Compound & Space group & Case & Functional & Result \\
\hline
NaVP2S6 & P2/c & - & r2SCAN & enthalpy of formation -0.72 eV atom⁻¹ \\
Chevrel phase HoMo6S8 & - & - & PBE & calculated density 6.08 g cm⁻³; energy relative to competing phases 12 meV per atom; total density of states (TDOS) at E_F 0.38 per eV per atom \\
As3 Cl2 Cs1 O4 & P1 & - & r²SCANh & cell volume per atom 24.5 Å³/atom \\
Ca2 F1 P1 & Pmmn & compare: mixture & BEEF-vdW & BEEF-vdW formation energy -2.263 eV atom⁻¹; BEEF-vdW ensemble standard deviation of the formation energy 0.206 eV atom⁻¹; uncertainty in the energy above the competing-phase mixture 19 meV per atom; fraction of the ensemble in which it is lower in energy than the mixture of competing phases 32 % \\
cubic PbMnO3 & - & - & r2SCAN & enthalpy of formation -1.63 eV atom⁻¹ \\
Ba1 Hg1 Zn1 & Pnma & - & r2SCAN & cell volume per atom 28.4 Å³/atom \\
VRu2Pd & P63/mmc & - & r2SCAN & enthalpy of formation 0.00 eV atom⁻¹ \\
Ag2 Bi2 Cs3 Li1 & C2/m & - & HSE06 & theoretical smallest direct band-gap energy E_g,dir 1.78 eV \\
filled skutterudite BaRu4Sb12 & - & - & r2SCAN & enthalpy of formation -0.39 eV atom⁻¹ \\
CsSrBr3 & Cmcm & - & optB86b-vdW & calculated density 4.02 g cm⁻³; energy relative to competing phases -10 meV per atom \\
Cl7 La2 Tl1 & R3 & - & HSE06 & net magnetic moment μ 0.00 μB/atom \\
Ga1 Hf2 & I4/mcm & - & r2SCAN & calculated density 12.06 g cm⁻³; energy relative to competing phases -9 meV per atom; cohesive energy 5.65 eV atom⁻¹; total density of states (TDOS) at E_F 0.83 per eV per atom \\
Na4Lu3FeO8 & C2/m & double counting: following, kelvin: 600 & PBEsol+DMFT at 600 K & magnetic-ion character at the poorer band edge in DMFT, set to 0 if gapless or if a wide band determines the gap 36 % \\
Fe2 Ni3 O8 Zn1 & Cm & temperature: 800 & PET-OMat, by classical dynamics & mean α_L (300–800 K) from uMLIP molecular dynamics 11.7 ×10⁻⁶ K⁻¹ \\
Na2 Se9 Ta3 & Amm2 & - & r2SCAN & cell volume per atom 25.3 Å³/atom \\
Cs2KBi & F-43m & - & r2SCAN & calculated density 4.53 g cm⁻³; energy relative to competing phases 15 meV per atom; cohesive energy 1.63 eV atom⁻¹ \\